HSE gives the point defect Fe_Al in wurtzite AlN (in its lowest form at each charge) (remark: not checked against measurements) a transition level above the valence band top at a hydrostatic volume change of -1.5% (0/-1) of 3.410 eV, a transition level above the valence band top at a hydrostatic volume change of +1.5% (0/-1) of 3.316 eV, a transition level above the valence band top at -2% biaxial strain in the (001) plane (0/-1) of 3.635 eV, a transition level above the valence band top at +2% biaxial strain in the (001) plane (0/-1) of 3.065 eV, a transition level above the valence band top at -1% strain under uniaxial stress along [100] (0/-1) of 3.410 eV and a transition level above the valence band top at +1% strain under uniaxial stress along [100] (0/-1) of 3.316 eV.